Calculated properties

- AlCu (space group P-1), neutral Al vacancy (next to 3 Al and 8 Cu), 30-atom cell: GGA-PBEsol DOS within ~0.4 eV of EF 0.242 states/eV per atom
- ordered Si₀.₅Ge₀.₃₇₅Sn₀.₁₂₅ (space group P3m1, trigonal), Sb at the Sn position (Sb(Sn)), on 1 of 4 sublattice sites: GFN1-xTB (tight binding) DOS within ~0.4 eV of EF 0.197 states/eV per atom
- Co1 Ni3 Si8 (space group C2/m, monoclinic), neutral Ni vacancy (V(Ni)) (site 1 of 2), supercell of 36 atoms: r²SCAN DOS within ~0.4 eV of EF 0.217 states/eV per atom
- Ta4CN (space group P-3m1), S substituting for C, 1 in 4: GGA-PBEsol DOS within ~0.4 eV of EF 0.409 states/eV per atom
- Al2 B1 La1 Ru2 (space group P4/mmm, tetragonal), Co at the Ru position (Co(Ru)), on 1 of 8 sublattice sites: GGA-PBEsol DOS within ~0.4 eV of EF 0.444 states/eV per atom
- HfZr3N4 (space group P-6m2), O substituting for N (next to 3 Hf and 3 Zr), 1 in 16: r²SCAN DOS within ~0.4 eV of EF 0.261 states/eV per atom
- zinc-blende indium bismuthide, Pb at the In position (Pb(In)), on 1 of 16 sublattice sites: GGA-PBEsol DOS within ~0.4 eV of EF 0.149 states/eV per atom
- Ge3Si2C (space group Cm): GFN1-xTB (tight binding) DOS within ~0.4 eV of EF 0.086 states/eV per atom
- TiNbCo4 (space group F-43m): revPBE DOS within ~0.4 eV of EF 1.434 states/eV per atom, degree of spin polarisation around EF -11.08 %, maximum spin magnetic moment on a single atom 0.419 Bohr magnetons
- In7 Pt3 (space group Im-3m, cubic), Ga at the In position (Ga(In)) (7-fold site), 3.57% Ga-doped: GGA-PBEsol DOS within ~0.4 eV of EF 0.270 states/eV per atom
- As1 Ga1 In1 N1 (space group Pmc2₁, orthorhombic): RPBE DOS within ~0.4 eV of EF 0.171 states/eV per atom
- L10 NiCu (space group P4/mmm, tetragonal), Mo at the Cu position (Mo(Cu)), on 1 of 16 sublattice sites: GGA-PBE (remark: doubtful) DOS within ~0.4 eV of EF 0.960 states/eV per atom
- C1 N2 Nb5 Ta1 (space group Cm, monoclinic): r²SCAN DOS within ~0.4 eV of EF 0.342 states/eV per atom, ΔH_mix relative to Ta₆CN₂ (P-31m) and Nb₆CN₂ (P-31m) -2.405 meV atom⁻¹
- Co2 O5 Sr2 (space group P4/mmm, tetragonal), neutral Sr vacancy (V(Sr)), supercell of 36 atoms: WC (remark: doubtful) DOS within ~0.4 eV of EF 0.476 states/eV per atom, degree of spin polarisation around EF -76.69 %
- CdB4Sn (space group Pmmm), Al substituting for Cd, 1 in 4: optB88-vdW DOS within ~0.4 eV of EF 0.266 states/eV per atom
- Nb₂SC MAX phase, B at the C position (B(C)), on 1 of 8 sublattice sites: GGA-PBEsol DOS within ~0.4 eV of EF 0.421 states/eV per atom
- Mo1 Se3 Ta1 Te1 (space group P3m1, trigonal), Sb at the Se position (Sb(Se)) (site 2 of 3), 16.7% Sb-doped: MS2 DOS within ~0.4 eV of EF 0.383 states/eV per atom
- Cd1 Pd5 Se1 (space group P4/mmm, tetragonal), Pt at the Pd position (Pt(Pd)) (11-fold site), 10% Pt-doped: r²SCAN DOS within ~0.4 eV of EF 0.336 states/eV per atom
- C1 Ge7 Si8 (space group Amm2, orthorhombic), Sb at the Ge position (Sb(Ge)) (site 2 of 4), 14.3% Sb-doped: MS2 DOS within ~0.4 eV of EF 0.145 states/eV per atom
- Ba1 Nb3 O6 (space group R3m, rhombohedral): r²SCAN DOS within ~0.4 eV of EF 0.377 states/eV per atom
- ordered Hf₀.₇₅Zr₀.₂₅TeS₀.₂₅Se₀.₇₅ (space group Cm, monoclinic): PBE+D3(BJ) DOS within ~0.4 eV of EF 0.214 states/eV per atom, ΔH_mix relative to Hf₃ZrS₅Se₃ (Cm) and Hf₃ZrTe₅Se₃ (Cm) 7.679 meV atom⁻¹
- Mo2 Si8 V1 W1 (space group I-4m2, tetragonal), neutral Si vacancy (Vac(Si)) (next to 2 Mo, 5 Si, 2 V and 1 W), supercell of 24 atoms: r²SCAN DOS within ~0.4 eV of EF 0.430 states/eV per atom
- Ni3N (space group P6322), neutral N interstitial, 24-atom cell: r²SCAN DOS within ~0.4 eV of EF 0.554 states/eV per atom
- Mo9B5P (space group C2/m), far pair: LAK DOS within ~0.4 eV of EF 0.539 states/eV per atom